{"formula": "fcc Ir Σ5 (310)[001] symmetric tilt grain boundary with Si segregant", "case": "solute coverage 1.07 atoms/nm²", "xc": "PBEsol", "remark": "the same calculation in r2SCAN missed its lab check", "lowest segregation energy E_seg,min with respect to the most stable solute site in bulk Ir (negative if bound) [eV]": -0.86}